Calculated properties

Compound	Symmetry	System	Functional	Remark	Change in defect formation energy at -1.5% volumetric strain under hydrostatic deformation, charge state -2, Fermi level at the VBM [meV]	Change in defect formation energy at +1.5% volumetric strain under hydrostatic deformation, charge state -2, Fermi level at the VBM [meV]	E_form(ε_biax = -2%) − E_form(ε_biax = 0), (001) plane, q = -2, E_F = E_V [meV]	E_form(ε_biax = +2%) − E_form(ε_biax = 0), (001) plane, q = -2, E_F = E_V [meV]	Strain-induced shift in formation energy for the lowest-energy defect orientation, uniaxial stress along [100], -1% strain, q = -2, E_F = E_VBM [meV]	Strain-induced shift in formation energy for the lowest-energy defect orientation, uniaxial stress along [100], +1% strain, q = -2, E_F = E_VBM [meV]
hafnium(IV) silicate	I4_1/amd	B–Ti defect pair (B_Si–Ti_Hf), global-minimum configuration found for each charge state	HSE06	the pair may not be bound; the supercell may bias an open shell's anisotropy; not checked against measurements	-137	112	-232	44	-52	16